Calculated properties

Ba$_3$AsN (C2/m) was studied in r²SCAN + SOC, where its σ/τ in the direction of maximum conductivity at zero doping and T = 600 K equals 3.7e-05 ×10¹⁸ per Ω m s, its σ/τ in the direction of maximum conductivity at zero doping and T = 900 K equals 0.0035 ×10¹⁸ per Ω m s, its undoped conductivity-to-relaxation-time ratio in the second most conductive principal direction at 600 K equals 3.6e-05 ×10¹⁸ per Ω m s, its undoped conductivity-to-relaxation-time ratio in the second most conductive principal direction at 900 K equals 0.0035 ×10¹⁸ per Ω m s, its undoped σ/τ along the least conducting axis at 600 K equals 2.2e-05 ×10¹⁸ per Ω m s and its undoped σ/τ along the least conducting axis at 900 K equals 0.0022 ×10¹⁸ per Ω m s. CdGeAsP (Cc) was studied in HSE06 + SOC, where its σ/τ in the direction of maximum conductivity at zero doping and T = 600 K equals 9e-05 ×10¹⁸ per Ω m s, its σ/τ in the direction of maximum conductivity at zero doping and T = 900 K equals 0.0056 ×10¹⁸ per Ω m s, its undoped conductivity-to-relaxation-time ratio in the second most conductive principal direction at 600 K equals 7.1e-05 ×10¹⁸ per Ω m s, its undoped conductivity-to-relaxation-time ratio in the second most conductive principal direction at 900 K equals 0.0046 ×10¹⁸ per Ω m s, its undoped σ/τ along the least conducting axis at 600 K equals 7e-05 ×10¹⁸ per Ω m s and its undoped σ/τ along the least conducting axis at 900 K equals 0.0046 ×10¹⁸ per Ω m s.